Computed values

Task: estimate the DFT (r2SCAN) result for Ga8Pd3Sr3 (#12).
Answer: Fermi-level DOS projected onto Sr 4d orbitals (per eV per Sr atom) 0.29, Fermi-level DOS projected onto Pd 4d orbitals (per eV per Pd atom) 0.17, Fermi-level DOS projected onto Ga 4s orbitals (per eV per Ga atom) 0.048 and Fermi-level DOS projected onto Ga 4p orbitals (per eV per Ga atom) 0.29

Q: What does DFT (r2SCAN) give for SnLa4CSb (#63)?
A: The Fermi-level DOS projected onto La 5d orbitals (per eV per La atom) is 0.71, the Fermi-level DOS projected onto La 4f orbitals (per eV per La atom) is 0.082, the Fermi-level DOS projected onto Sn 5s orbitals (per eV per Sn atom) is 0.007, the Fermi-level DOS projected onto Sn 5p orbitals (per eV per Sn atom) is 0.15, the Fermi-level DOS projected onto C 2p orbitals (per eV per C atom) is 0.088 and the Fermi-level DOS projected onto Sb 5s orbitals (per eV per Sb atom) is 0.006.

Q: What does DFT (r2SCAN) give for InNb2S4 (Imm2)?
A: The Fermi-level DOS projected onto In 5s orbitals (per eV per In atom) is 0.039, the Fermi-level DOS projected onto In 5p orbitals (per eV per In atom) is 0.047, the Fermi-level DOS projected onto Nb 4d orbitals (per eV per Nb atom) is 0.97 and the Fermi-level DOS projected onto S 3p orbitals (per eV per S atom) is 0.10.

Task: estimate the DFT (r2SCAN) result for Ga12AgCa2 (#125).
Answer: Fermi-level DOS projected onto Ca 3d orbitals (per eV per Ca atom) 0.22, Fermi-level DOS projected onto Ag 4d orbitals (per eV per Ag atom) 0.050, Fermi-level DOS projected onto Ga 4s orbitals (per eV per Ga atom) 0.048 and Fermi-level DOS projected onto Ga 4p orbitals (per eV per Ga atom) 0.18

Task: estimate the DFT (r2SCAN) result for InNi4Yb7Ge12 (#83).
Answer: Fermi-level DOS projected onto Ge 4p orbitals (per eV per Ge atom) 0.35

Task: estimate the DFT (r2SCAN) result for SrLaPt10 (Pmmm).
Answer: Fermi-level DOS projected onto Sr 4d orbitals (per eV per Sr atom) 0.11, Fermi-level DOS projected onto La 5d orbitals (per eV per La atom) 0.17, Fermi-level DOS projected onto La 4f orbitals (per eV per La atom) 0.050 and Fermi-level DOS projected onto Pt 5d orbitals (per eV per Pt atom) 0.64

Task: estimate the DFT (r2SCAN) result for YPdGe2 (R-3m).
Answer: Fermi-level DOS projected onto Y 4d orbitals (per eV per Y atom) 0.52, Fermi-level DOS projected onto Pd 4d orbitals (per eV per Pd atom) 0.15, Fermi-level DOS projected onto Ge 4s orbitals (per eV per Ge atom) 0.013 and Fermi-level DOS projected onto Ge 4p orbitals (per eV per Ge atom) 0.21

Q: What does DFT (r2SCAN) give for RuNi4Co (#12)?
A: The Fermi-level DOS projected onto Co 3d orbitals (per eV per Co atom) is 0.53, the Fermi-level DOS projected onto Ni 3d orbitals (per eV per Ni atom) is 0.60 and the Fermi-level DOS projected onto Ru 4d orbitals (per eV per Ru atom) is 0.72.

Task: estimate the DFT (r2SCAN) result for AlMo4 (#87).
Answer: Fermi-level DOS projected onto Mo 4d orbitals (per eV per Mo atom) 0.56 and Fermi-level DOS projected onto Al 3p orbitals (per eV per Al atom) 0.19

Q: What does DFT (r2SCAN) give for SnSc2O (#62)?
A: The Fermi-level DOS projected onto Sc 3d orbitals (per eV per Sc atom) is 0.65, the Fermi-level DOS projected onto Sn 5s orbitals (per eV per Sn atom) is 0.015, the Fermi-level DOS projected onto Sn 5p orbitals (per eV per Sn atom) is 0.18 and the Fermi-level DOS projected onto O 2p orbitals (per eV per O atom) is 0.037.

Q: What does r2SCAN+rVV10 give for Os2AgF12 (#2)?
A: The Fermi-level DOS projected onto Ag 4d orbitals (per eV per Ag atom) is 0.99, the Fermi-level DOS projected onto Os 5d orbitals (per eV per Os atom) is 0.79 and the Fermi-level DOS projected onto F 2p orbitals (per eV per F atom) is 0.15.

Q: What does DFT (r2SCAN) give for NaEuS2 (R-3m)?
A: The Fermi-level DOS projected onto Eu 5d orbitals (per eV per Eu atom) is 0.040, the Fermi-level DOS projected onto Eu 4f orbitals (per eV per Eu atom) is 1.75 and the Fermi-level DOS projected onto S 3p orbitals (per eV per S atom) is 0.34.

Q: What does DFT (r2SCAN) give for PdLaSr2 (#63)?
A: The Fermi-level DOS projected onto Sr 4d orbitals (per eV per Sr atom) is 0.57, the Fermi-level DOS projected onto La 5d orbitals (per eV per La atom) is 1.26, the Fermi-level DOS projected onto La 4f orbitals (per eV per La atom) is 0.078 and the Fermi-level DOS projected onto Pd 4d orbitals (per eV per Pd atom) is 0.089.

Task: estimate the DFT (r2SCAN) result for LaSc8 (I4/mmm).
Answer: Fermi-level DOS projected onto La 5d orbitals (per eV per La atom) 1.17, Fermi-level DOS projected onto La 4f orbitals (per eV per La atom) 0.12 and Fermi-level DOS projected onto Sc 3d orbitals (per eV per Sc atom) 0.98

Task: estimate the DFT (r2SCAN) result for In8Rh4Ca (#139).
Answer: Fermi-level DOS projected onto Ca 3d orbitals (per eV per Ca atom) 0.36, Fermi-level DOS projected onto Rh 4d orbitals (per eV per Rh atom) 0.62, Fermi-level DOS projected onto In 5s orbitals (per eV per In atom) 0.051 and Fermi-level DOS projected onto In 5p orbitals (per eV per In atom) 0.34

Q: What does DFT (r2SCAN) give for ScNiS2 (#156)?
A: The Fermi-level DOS projected onto Ni 3d orbitals (per eV per Ni atom) is 1.33, the Fermi-level DOS projected onto Sc 3d orbitals (per eV per Sc atom) is 0.22 and the Fermi-level DOS projected onto S 3p orbitals (per eV per S atom) is 0.25.